Computed values

film of Th(100) (Fm-3m) on Ta3N5(001) (Cmcm) / r²SCAN+rVV10 with HSE06 band edges (remark: this method failed a lab check: a barrier's change between two metals on one substrate) / electron barrier -0.00962 eV / hole barrier 2.24 eV
zirconium nitride (No. 194) / DFT (r2SCAN) / calculated band gap 0.00 eV; vs lab value: ZrN (phase not stated): band gap 0 eV (metallic, no gap)
P63/mmc TaS2(0001) on P63mc CdS(10-10) / r²SCAN+rVV10 with HSE06 band edges (remark: this method failed a lab check: a barrier's change between two metals on one substrate) / electron barrier 1.56 eV / hole barrier 0.628 eV
NaI(100) (Fm-3m) grown on AgAlTe2(110) (I-42d) / r²SCAN+rVV10 with HSE06 band edges / valence offset (film less substrate) -1.58 eV / conduction offset (film less substrate) 0.928 eV
C2/m Nb6C5(11-1) on P3221 SiO2(10-10) / r²SCAN+rVV10 / shortest distance across 2.19 Å
P63/mmc C(0001) on P63/m Si3N4(10-10) / r²SCAN+rVV10 / shortest distance across 2.99 Å / interface dipole -0.555 eV
Sc2Mg2N (P-3m1) / vdW-DF-cx / density 2.73 g/cm³ / energy above competing phases 20 meV/atom / states at Fermi level 0.92 per eV per atom
Ta4CN (P312) / r²SCAN+rVV10 / energy of formation -0.90 eV/atom
PbSe(111) (Fm-3m) on a Bi2Te2S(0001) (R-3m) substrate / r²SCAN+rVV10 / work of separation 0.297 J/m² / shortest distance across 3.60 Å / interface dipole -0.135 eV
Ca2HfGeO6 (Cmc21) / DFT (r2SCAN) / shear modulus 60 GPa / Young's modulus 153 GPa
BN(0001) (P63/mmc) on a LaAsTe(101) (Pnma) substrate / r²SCAN+rVV10 / work of separation 0.279 J/m² / shortest distance across 3.26 Å / interface dipole -0.662 eV
junction between β-Al0.75In0.25GaO3 and β-AlGaO3 on β-AlGaO3(−201) / a dielectric-dependent hybrid + spin-orbit coupling (remark: this method failed a lab check: barrier for holes) / hole barrier from the first layer into the second 0.315 eV
Se(10-10) (P3121) grown on BAsO4(100) (I-4) / r²SCAN+rVV10 with HSE06 band edges / valence offset (film less substrate) 5.78 eV / conduction offset (film less substrate) 0.611 eV
Li2Se(111) (Fm-3m) on a CuI(111)B (F-43m) substrate, lattice match 3 / r²SCAN+rVV10 / work of separation 0.453 J/m² / shortest distance across 2.29 Å / interface dipole -0.950 eV
Pd3S(001) (Cmcm) on a MgB7(011) (Imma) substrate / r²SCAN+rVV10 / shortest distance across 2.10 Å / interface dipole -0.261 eV
junction between Si0.25Ge0.625Sn0.125 and SiGe (Ge fraction 0.25) on Si0.75Ge0.25(001) / HSE06 + spin-orbit coupling / electron barrier from the first layer into the second -0.153 eV / hole barrier from the first layer into the second 0.786 eV / calculated first layer's gap 0.387 eV / calculated second layer's gap 1.02 eV
C3 Hf4 N1 (No. 166) / DFT (r2SCAN) / work of adhesion to MgO(001) by r2SCAN 0.31 J/m² / energy of the interface with MgO(001) by r2SCAN 2.60 J/m² / wetting ratio with MgO(001) by r2SCAN 0.09
Sc5Si3(0001) (P63/mcm) on a CaMg2Sb2(0001) (P-3m1) substrate / r²SCAN+rVV10 / shortest distance across 2.71 Å / interface dipole -0.329 eV
Be1 Ni2 Zn1 (No. 123) / DFT (r2SCAN) / energy of formation -0.35 eV/atom
C2/m Lu2Si2O7(110) on R-3m RbYS2(11-20) / r²SCAN+rVV10 / work of separation 0.859 J/m² / shortest distance across 2.29 Å / interface dipole 0.585 eV
KMgF3(100) (Pm-3m) grown on InGa3N4(010) (Cm) [wurtzite (11-20)] / r²SCAN+rVV10 with HSE06 band edges / valence offset (film less substrate) -3.62 eV / conduction offset (film less substrate) 3.99 eV
PtCoO2(11-20) (R-3m) on a ZrN(100) (Fm-3m) substrate / r²SCAN+rVV10 / work of separation 2.83 J/m² / shortest distance across 2.07 Å / contact potential 2.61 eV
NaBr(110) (Fm-3m) grown on TlI(010) (Cmcm), lattice match 3 / r²SCAN+rVV10 with HSE06 band edges / valence offset (film less substrate) -1.57 eV / conduction offset (film less substrate) 1.52 eV
GaP(001) covered by Tb / r²SCAN with HSE06 band edges (remark: this method failed a lab check: a barrier's change between two contacts on one III–V crystal; this method failed a lab check: a barrier's change between two nitrides or other such compounds on Si or Ge; 4f levels left out) / electron barrier 1.20 eV / hole barrier 1.03 eV